DFT results

amorphous InGaZnO4 of low density (4.75 g/cm³), O atom (bonded to 1 Ga and 2 Zn at 1.80 to 1.97 Å), defect-free, quenched sample 4; r2SCAN (remark: such values missed their lab check; a learned potential made the glass); oxygen-17 quadrupolar coupling C_Q 4.68 MHz; EFG asymmetry parameter η 0.35